Computed values

HSE06 predicts that Mg2ZnWO6 in R3 has a formation energy from the elements of -2.30 eV per atom.